{"compound": "sapphire (aluminum oxide)", "system": "fluorine substituting for oxygen complexed with fluorine substituting for oxygen (F_O–F_O), charge 0, atom: Al with 4 O at 1.86 to 2.06 Å and 1 F at 2.41 Å, 2.4 Å from the defect", "method": "PBEsol ΔSCF on r2SCAN geometries", "remark": "such values missed their lab check, which had only other elements", "core-level Al 2p binding-energy shift (relative to the perfect crystal) [eV]": -1.40}